Simulation summary

AM05 run on La2Rh4FeBi3 [P-4m2] (remark: not the ground state) finished: magnetization M = 0.30 μ_B/atom
r2SCAN run on tetragonal FeCo2Ga3 [P4/mmm, tetragonal] (remark: doubtful: it relaxed to a cell whose proportions differ from the given one's by over 8%) finished: magnetization M = 0.34 μ_B/atom
PBEsol+SOC run on tetragonal YCr2Si2 [I4/mmm, tetragonal] finished: magnetization M = 0.00 μ_B/atom
MS0 run on trigonal CMn2 [P-3m1, trigonal] finished: magnetization M = 1.66 μ_B/atom
PBEsol run on Fe4Cu3Pt2 [Imm2] finished: magnetization M = 1.26 μ_B/atom
PBE+U run on orthorhombic Eu4Pd5P5 [Cmcm, orthorhombic] finished: magnetization M = 2.00 μ_B/atom
HSEsol run on tetragonal Ba2FeNbO6 (BFN) [P4/mmm, tetragonal], input geometry with Cm symmetry finished: magnetization M = 0.50 μ_B/atom
HSE06 run on hexagonal dysprosia finished: magnetization M = 2.00 μ_B/atom